Task: estimate the r2SCAN with HSE06 band edges result for substitutional Ru on the Ba site (Ru_Ba) in rhombohedral BaTiO3 (in the growth that favours it most, with chemical potentials relative to the elements of 0 eV for Ru and -5.1 eV for Ba) (remark: not converged with the cell's size; not checked against measurements).
Answer: charge-state -1 formation energy (EF at the VB maximum) 6.14 eV

Q: What does r2SCAN with HSE06 band edges give for substitutional Na on the Zr site (Na_Zr) in zircon-type ZrSiO4 (in the growth that favours it most, with chemical potentials relative to the elements of -2.66 eV for Na and -9.25 eV for Zr) (remark: not checked against measurements)?
A: The charge-state +1 formation energy (EF at the VB maximum) is 6.79 eV, the charge-state 0 formation energy (EF at the VB maximum) is 8.24 eV and the charge-state -1 formation energy (EF at the VB maximum) is 8.61 eV.

Task: estimate the r2SCAN with HSE06 band edges result for substitutional Ge on the P site (Ge_P) in ordered In0.5Al0.5P [P-4m2] (in the growth that favours it most, with chemical potentials relative to the elements of 0 eV for Ge and -0.76 eV for P) (remark: not checked against measurements).
Answer: charge-state +1 formation energy (EF at the VB maximum) 1.09 eV, charge-state 0 formation energy (EF at the VB maximum) 1.35 eV, charge-state -1 formation energy (EF at the VB maximum) 2.08 eV and formation energy with the Fermi level at midgap 0.95 eV

Q: What does r2SCAN with HSE06 band edges give for substitutional Pt on the Hf site (Pt_Hf) in ordered Hf0.5Zr0.5O2 [P21] (an ordered alloy, in the growth that favours it most, with chemical potentials relative to the elements of 0 eV for Pt and -9.21 eV for Hf) (remark: not checked against measurements)?
A: The charge-state +2 formation energy (EF at the VB maximum) is -0.29 eV, the charge-state 0 formation energy (EF at the VB maximum) is 1.48 eV, the charge-state -1 formation energy (EF at the VB maximum) is 4.31 eV, the charge-state -2 formation energy (EF at the VB maximum) is 7.48 eV, the charge-state -3 formation energy (EF at the VB maximum) is 11.67 eV and the charge-state -4 formation energy (EF at the VB maximum) is 15.41 eV.

Task: estimate the r2SCAN+rVV10 with HSE06 band edges result for substitutional Pt on the Ge site (Pt_Ge) in orthorhombic GeSe (in the growth that favours it most, with chemical potentials relative to the elements of -1.43 eV for Pt and 0 eV for Ge) (remark: not checked against measurements).
Answer: charge-state 0 formation energy (EF at the VB maximum) 2.26 eV, charge-state -1 formation energy (EF at the VB maximum) 3.26 eV, charge-state -2 formation energy (EF at the VB maximum) 3.80 eV, charge-state -3 formation energy (EF at the VB maximum) 5.08 eV and formation energy with the Fermi level at midgap 2.26 eV

Q: What does r2SCAN with HSE06 band edges give for substitutional H on the S site (H_S) in ordered ZnSe0.25S0.75 [P-43m] (an ordered alloy, in the growth that favours it most, with chemical potentials relative to the elements of -0.71 eV for H and -1.97 eV for S) (remark: not checked against measurements)?
A: The charge-state +1 formation energy (EF at the VB maximum) is 0.35 eV, the charge-state -1 formation energy (EF at the VB maximum) is 4.64 eV, the charge-state -2 formation energy (EF at the VB maximum) is 8.57 eV and the formation energy with the Fermi level at midgap is 1.87 eV.

Q: What does r2SCAN+rVV10 with HSE06 band edges give for substitutional Si on the Se site (Si_Se) in ordered Mg0.5Zn0.5Se [P-4m2] (an ordered alloy, in the growth that favours it most, with chemical potentials relative to the elements of 0 eV for Si and -1.66 eV for Se) (remark: not checked against measurements)?
A: The charge-state +2 formation energy (EF at the VB maximum) is 1.20 eV, the charge-state +1 formation energy (EF at the VB maximum) is 2.29 eV, the charge-state 0 formation energy (EF at the VB maximum) is 3.04 eV, the charge-state -1 formation energy (EF at the VB maximum) is 4.82 eV, the charge-state -2 formation energy (EF at the VB maximum) is 7.76 eV and the formation energy with the Fermi level at midgap is 3.04 eV.

Task: estimate the r2SCAN+rVV10 with HSE06 band edges result for substitutional Fe on the Bi site (Fe_Bi) in BiSbTe3 [P2/m] (an ordered alloy, in the growth that favours it most, with chemical potentials relative to the elements of -0.1 eV for Fe and -0.52 eV for Bi) (remark: an unsure finite-size correction; the defect may not keep this charge in a larger cell; not checked against measurements).
Answer: charge-state -2 formation energy (EF at the VB maximum) 1.65 eV

Task: estimate the DFT-HSE06 result for substitutional Re on the Ga site (Re_Ga) in ordered Ga0.125Al0.875N [Cm] (an ordered alloy, with the pure elements as reservoirs) (remark: a hybrid suits this metal reservoir poorly; not checked against measurements).
Answer: charge-state 0 formation energy (EF at the VB maximum) 5.12 eV, charge-state -1 formation energy (EF at the VB maximum) 9.34 eV and charge-state -2 formation energy (EF at the VB maximum) 14.28 eV

Q: What does r2SCAN with HSE06 band edges give for substitutional Be on the Al site (Be_Al) in ordered In0.25Al0.75As [P-43m] (an ordered alloy, in the growth that favours it most, with chemical potentials relative to the elements of -0.1 eV for Be and -0.94 eV for Al) (remark: not checked against measurements)?
A: The charge-state -1 formation energy (EF at the VB maximum) is 1.07 eV and the formation energy with the Fermi level at midgap is -0.01 eV.

Task: estimate the r2SCAN with HSE06 band edges result for substitutional Co on the Ta site (Co_Ta) in B-Ta2O5 [C2/c] (in the growth that favours it most, with chemical potentials relative to the elements of -1.77 eV for Co and -8.07 eV for Ta) (remark: not checked against measurements).
Answer: charge-state +6 formation energy (EF at the VB maximum) -1.11 eV, charge-state +4 formation energy (EF at the VB maximum) 0.24 eV, charge-state +3 formation energy (EF at the VB maximum) 0.39 eV, charge-state +2 formation energy (EF at the VB maximum) 1.42 eV, charge-state +1 formation energy (EF at the VB maximum) 2.45 eV and charge-state 0 formation energy (EF at the VB maximum) 3.46 eV